With hybrid DFT (HSE06), we obtain for In2GaAlAs3P [Cm] (-1% biaxial strain in the (001) plane) a lowest optical phonon at the zone centre (negative if imaginary) of 53.19 cm⁻¹. Calculations on CoRu7 [Fm-3m, #225] with DFT (r2SCAN) yield a lowest optical phonon at the zone centre (negative if imaginary) of 110.9 cm⁻¹.